Q: What does r2SCAN with HSE06 band edges give for N on O's site in BiB2O4F [P32] (site 3a at 0.15 0.35 0.6)?
A: The number of unpaired electrons (q = +1) is 0.00, the number of unpaired electrons (q = 0) is 1 and the number of unpaired electrons (q = -1) is 0.00.

Task: estimate the r2SCAN with HSE06 band edges result for substitutional N on the O site in ZnCa2O3 [Cmc2_1] (site 4a at 0 0.37 0.05).
Answer: number of unpaired electrons (q = +3) 2, number of unpaired electrons (q = +2) 1, number of unpaired electrons (q = 0) 1 and number of unpaired electrons (q = -1) 0.00